Simulation summary

According to transition-state theory on optB88-vdW//r²SCAN+rVV10 (no better than guessing on published processes), the initial uptake of MoCl5 with no inhibitor on bare C54-TiSi2(001) versus amorphous SiO2 with 4.1 OH per nm² (precursor at 10 Pa) (remark: r2SCAN+rVV10 missed its lab check on sticking probabilities; first steps on ideal surfaces, not a film's selectivity; one patch of a glass that a learned potential made; the slab has a lower form; this approach missed its lab check on selectivity; uptake on SiO2 may be too low; uptake on TiSi2(001) may be too high) has a log₁₀ of the uptake-rate ratio of TiSi2(001) to SiO2 at 250 °C of 0.0, a log₁₀ of the uptake-rate ratio of TiSi2(001) to SiO2 at 400 °C of 0.4 and a log₁₀ of the uptake-rate ratio of TiSi2(001) to SiO2 at 550 °C of 1.0.